Computed values

## the gas-phase dissociation AlH2(iPr) → AlH(iPr) + H
CCSD(T)//ωB97X-D3(BJ) results
remark: not checked against measurements
bond dissociation energy at 0 K: 3.58 eV

## CH2CHCHCH2O* + O* → CH2CHCCH2O* + OH* on Ru(10-15)
RPBE//rev-vdW-DF2 results
remark: not checked against measurements
reaction energy at infinite separation of the adsorbed species: 0.90 eV

## amorphous InGaZnO4, Zn atom (bonded to 4 O; 3.94 Å from the defect) at an O vacancy (charge +2; the missing O was bonded to 1 Ga and 2 Zn; nearest metals Zn at 2.2 Å, Ga at 2.5 Å, Zn at 2.8 Å, Ga at 3.1 Å and Ga at 3.5 Å)
DFT-r2SCAN results
remark: such values missed their lab check; a learned potential made the glass
QCC C_Q for Zn-67: 32.0 MHz
asymmetry parameter η of the electric field gradient tensor: 0.17

## aqueous [Fe(C5H7O2)(H2O)4]²⁺, octahedral, sextet, ligand bound by 2 carbonyl O; ligand, in any protonation state: acetylacetonate
ωB97M-V/SMD//B3LYP-D4 with no outer waters results
intrinsic atomic orbital (IAO) charge of the Fe atom: 1.94 e
intrinsic atomic orbital charge on the acetylacetonate ligand: -0.45 e
average IAO charge per water ligand: 0.13 e
net atomic charge of the most positive H from IAO population analysis: 0.449 e
Fe atomic spin density: 4.33